Calculated properties

| Formula | Case | Theory | Average outward breathing displacement of the defect's nearest neighbours [Å] | max. displacement of host atoms [Å] |
|---|---|---|---|---|
| hexagonal InGaO₃ | neutral antisite In on the Ga sublattice, 30 atoms per supercell | DFT (PBEsol) | 0.134 | 0.148 |